First-principles data

* Ge (Fd-3m) with S on 1.56% of the Ge sites (6.8×10²⁰ cm⁻³), periodic array of neutral dopants, at the undoped r2SCAN lattice, no spin-orbit coupling, conduction band edge taken at L: TASK on r²SCAN geometries (remark: not checked against measurements; its carriers are neither clearly free nor bound) impurity scattering potential for electrons (rms matrix element times cell volume) at q = 0.96 Å⁻¹ and 0.02 eV from the conduction band edge 220 eV Å³
* amorphous In-Ga-Zn oxide (In:Ga:Zn = 5:1:6), Ga atom (with a share of the trapped electrons; neighbours O at 1.87, 1.93 and 2.10 Å; H at 1.82 Å; nearest metal In at 2.77 Å; 1.59 Å from the defect) at an O vacancy holding one H (charge -1; as H on metal; the missing O was bonded to 2 In and 1 Ga; nearest metals Ga at 1.6 Å, In at 1.7 Å, In at 2.4 Å, Zn at 3.3 Å and Zn at 3.7 Å): LAK on r²SCAN geometries (remark: such values missed their lab check; a learned potential made the glass; it may ionize in a larger cell; metals trap two of the electrons, and in HSE06 such forms are almost never as stable as charge +1) ⁷¹Ga quadrupole coupling C_Q (eQV_zz/h) -12.3 MHz, quadrupolar asymmetry parameter ηQ 0.49
* amorphous ternary oxide containing indium and gallium in a mole ratio of 3 to 1, In atom (bonded to 6 O at 2.12 to 2.26 Å), defect-free, quenched sample 5: r²SCAN with semicore states (remark: such values missed their lab check, which had only other elements; a learned potential made the glass) C_Q(¹¹⁵In) -181 MHz
* AlAs, Be_Al–O_As, charge 0, C3v symmetry, local vibrational mode: the 7th highest of 7, 2-fold degenerate, in a phonon gap: r2SCAN meta-GGA squared amplitude of the normalized mass-weighted eigenvector on a nearby As atom (3rd largest value among 3 such atoms) 0.04